Simulation summary

At the r2SCAN meta-GGA level, the V$_{\mathrm{Sn}}^{0}$ defect (site 1 of 3) in tetragonal InPd$_3$Sn$_4$Sr$_2$ (P$\bar{4}$m2) (supercell size: 30 atoms, reference: pure elements) shows a formation energy of 1.69 eV.